Simulation summary

Formula; Case; Method; Remark; Result
hcp titanium; vacancy-mediated Nb diffusion on the Ti sublattice, path: the lowest for long-range travel within one plane; DFT-PBEsol; "a rival form or path lies close; this method missed its lab check"; "migration volume ΔVm = ∂Em/∂P -1.6 Å³; strain derivative of the migration barrier for biaxial strain in the (001) plane (tensile positive) 0 meV/%; min. dE_m/dε over orientations (uniaxial stress ∥ [100], tensile ε > 0) -73 meV/%; maximum strain derivative of the migration barrier over orientations, uniaxial stress along [100] (tensile strain positive) 91 meV/%"
wurtzite gallium mononitride; Mg–Zn complex (Mg_Ga–Zn_Ga), charge -1, spin 1/2, about C1 symmetry, nucleus: Ga with 4 N at 1.92 to 1.95 Å, 1.92 Å from the atom with the most spin, mean of 2 alike; DFT-HSE06; the sign means little, as η is near 1; "nuclear quadrupole coupling constant (NQCC) of gallium-69 3.84 MHz; electric field gradient asymmetry parameter 0.91"
CH2CO adsorbed on Si-terminated MnP-type RhSi(011) (axes b < a < c) precovered with 15.2 Si per nm²; 1.58 nm² cell; r²SCAN+rVV10//rev-vdW-DF2; the same calculation in rev-vdW-DF2 missed its lab check on clean surfaces; "Ead (negative = bound) -2.15 eV; shift in adsorption energy vs. the clean surface (positive if weaker) -0.21 eV"
bare silicon (001) surface with a 2×1 reconstruction; band of the O-H stretch of OH bonded to Si (one mode per cell) at the reacting site after the step H2O(g) → OH* + H* (at the two atoms of one dimer (bare Si and bare Ge)), 2.4 nm² supercell; rev-vdW-DF2; the product may have lower forms; mean internuclear distance r of the bonds taking part in the stretch 0.973 Å